1. the gas-phase ion-pair formation e⁻ + NbO(OH)(OiPr)2 → Nb(OH)(OiPr)2⁺ + O⁻ + e⁻: r²SCAN-D4//ωB97X-D3(BJ) (remark: not checked against measurements) 0 K thermochemical threshold energy 11.97 eV
2. the gas-phase dissociative electron attachment e⁻ + Ta(CH2SiMe3)Cl4 → Ta(CH2SiMe3)Cl3 + Cl⁻: B2GP-PLYP-D3(BJ)//ωB97X-D3(BJ) (remark: not checked against measurements) 0 K thermochemical threshold energy 0.52 eV
3. the gas-phase dissociative ionization e⁻ + MoF5(NiPr2) → MoF5⁺ + NiPr2 + 2 e⁻: PBE0-D3(BJ)//ωB97X-D3(BJ) (remark: not checked against measurements) 0 K thermochemical threshold energy 11.95 eV
4. gas-phase dissociative electron attachment e⁻ + Ni(OH)(hfac) → Ni(OH)⁻ + hfac, hfac: hexafluoroacetylacetonato: PBE0-D3(BJ)//ωB97X-D3(BJ) (remark: not checked against measurements; a ground state's spin is unsure) 0 K thermochemical threshold energy 3.31 eV
5. gas-phase dissociative ionization e⁻ + WCl5(NMe3) → WCl5 + NMe3⁺ + 2 e⁻: B2GP-PLYP-D3(BJ)//ωB97X-D3(BJ) (remark: not checked against measurements) 0 K thermochemical threshold energy 8.93 eV
6. gas-phase dissociative ionization e⁻ + Ru(MeCp)(NH2) → Ru(NH2)⁺ + MeCp + 2 e⁻: CCSD(T)//ωB97X-D3(BJ) (remark: not checked against measurements; a large triples correction) 0 K thermochemical threshold energy 12.19 eV
7. gas-phase dissociative electron attachment e⁻ + RuCpEt → RuCp⁻ + C2H5: CCSD(T)//ωB97X-D3(BJ) (remark: not checked against measurements; some of this molecule's thresholds have a large triples correction; a ground state's spin is unsure) 0 K thermochemical threshold energy 2.75 eV
8. gas-phase dissociative ionization e⁻ + ScH(tBu)2 → ScH(tBu)⁺ + tBu + 2 e⁻: B2GP-PLYP-D3(BJ)//ωB97X-D3(BJ) (remark: not checked against measurements) 0 K thermochemical threshold energy 8.23 eV